Computed values

When thermal ALD of TiSi2 on Si-terminated C54 TiSi2(111) using TiCl4 followed by SiH3CH3 (doses: 10 Pa for 2 s then 100 Pa for 10 s, with 5 s purges) is calculated with a mean-field microkinetic model on rev-vdW-DF2 (worse than guessing on published processes) (remark: this model missed its lab check; saturation is unsure, as dense layers rebuild the surface; no growth of TiSi2, with solid C favoured; that may be false, as this functional puts deposition too far uphill), the net Si loading per cycle at T = 300 °C is 0.00 atoms/nm², the net Ti loading per cycle at T = 300 °C is 0.00 atoms/nm², the net Si loading per cycle at T = 400 °C is 0.00 atoms/nm² and the net Ti loading per cycle at T = 400 °C is 0.00 atoms/nm².